Simulation summary

ωB97M-V//ωB97X-D3(BJ) predicts that GeBr2⁺ formation from gas-phase GeOBr2 (e⁻ + GeOBr2 → GeBr2⁺ + O + 2e⁻) (remark: not checked against measurements) has a 0 K thermochemical limit for the reaction of 12.88 eV.